* K2 Pb1 Se1 Te1(010) (space group P2_1/m), slab thickness = 6.8 Å: HSEsol conduction band minimum below the vacuum level 1.86 eV
* ScPoBr (space group Pmmn), sheet, 1 layer: vdW-DF-cx conduction band minimum below the vacuum level 4.50 eV
* BeHg4Te5, (010) film, about 9 Å thick (on the ordered crystal's own axes), with S for the outermost Te: WC conduction band minimum below the vacuum level 4.79 eV
* CsHg2InSe4 (space group I222), (100) surface, 13.7 Å film: DFT-PBEsol conduction band minimum below the vacuum level 3.63 eV